First-principles data

Compound, Symmetry, Method, D_calc [g/cc], Cohesive energy [eV/atom], N(EF) [per eV per atom]
MgCo2NiB2 (magnesium cobalt nickel boride), "P6222, no. 180", r2SCAN, 6.35, 4.97, 0.614